monoclinic AlInO3 (Cm), -0.75% uniaxial deformation along [001] | DFT (PBE) | strain-induced change in total energy 0.324 meV per atom | uniaxial tensile stress (negative in compression) -1.094 GPa
orthorhombic Sc2LuN3 (Immm), +0.8% uniaxial deformation along [001] | r2SCAN meta-GGA | strain-induced change in total energy 0.791 meV per atom | uniaxial tensile stress (negative in compression) 3.028 GPa